Within HISS, Rh2NiCu4 [I4/mmm] (on the lattice of Rh2NiZn4) is found to have a density of electronic states g(E) within roughly 0.2 eV on either side of the Fermi level of 0.264 states/eV per atom, a spin polarisation of the electronic states near the Fermi level of -25.85 % and a maximum spin magnetic moment on a single atom of 0.946 Bohr magnetons.
Within OFR2, Ga2Al3PBi4 [R3m] is found to have a density of electronic states g(E) within roughly 0.2 eV on either side of the Fermi level of 0.046 states/eV per atom.
TiTaWPt [No. 216] was studied in r²SCAN, where its density of electronic states g(E) within roughly 0.2 eV on either side of the Fermi level equals 0.882 states/eV per atom, its mean carrier speed at the Fermi energy equals 3.457 10⁵ m/s, its orientationally averaged unscreened plasma frequency equals 4.802 eV and its direction-averaged resistivity scaling figure of merit (ρ0λ) equals 8.906 10⁻¹⁶ Ω m².
Within AM05, Pd4Se [No. 114] (+3.6% strain applied along the [001] axis) is found to have a density of electronic states g(E) within roughly 0.2 eV on either side of the Fermi level of 0.455 states/eV per atom, a strain energy of 4.750 meV atom⁻¹ and a σ_uniaxial (tensile > 0) of 2.570 GPa.
LiTiZnGa [Pmmm] was studied in HSE, where its density of electronic states g(E) within roughly 0.2 eV on either side of the Fermi level equals 0.364 states/eV per atom, its mean carrier speed at the Fermi energy equals 5.342 10⁵ m/s, its Voigt–Reuss–Hill shear modulus equals 46.83 GPa, its aggregate Young's modulus Y (VRH) equals 118.4 GPa, its Voigt-Reuss-Hill Poisson ratio ν_VRH equals 0.264 and its polycrystalline P-wave velocity equals 5.300 km/s.
TaSc2Ru3 [No. 123] was studied in LDA, where its density of electronic states g(E) within roughly 0.2 eV on either side of the Fermi level equals 0.295 states/eV per atom.
PdBi2 [Cmce] was studied in GGA-PBEsol, where its density of electronic states g(E) within roughly 0.2 eV on either side of the Fermi level equals 0.461 states/eV per atom.
Pb2BiNbO6 [No. 123] was studied in MGGAC, where its density of electronic states g(E) within roughly 0.2 eV on either side of the Fermi level equals 0.180 states/eV per atom.
Within rSCAN, Sn2Ge5C [No. 35] (-0.8% isotropic strain within the (100) plane) is found to have a density of electronic states g(E) within roughly 0.2 eV on either side of the Fermi level of 0.095 states/eV per atom.
Within HSE, CdZnPb2As4 [No. 82] (fixed CdZnPb2Sb4 cell) is found to have a density of electronic states g(E) within roughly 0.2 eV on either side of the Fermi level of 0.045 states/eV per atom.
Within HSE12s, Ba2Au4ZnGaIn2 [No. 21] (-1% isotropic strain within the (001) plane) is found to have a density of electronic states g(E) within roughly 0.2 eV on either side of the Fermi level of 0.504 states/eV per atom, a strain energy of 0.407 meV atom⁻¹ and an average of the two in-plane principal stresses (tension taken as positive) of -0.400 GPa.
Within WC, AuAg [No. 141] is found to have a density of electronic states g(E) within roughly 0.2 eV on either side of the Fermi level of 0.284 states/eV per atom and a mean carrier speed at the Fermi energy of 11.62 10⁵ m/s.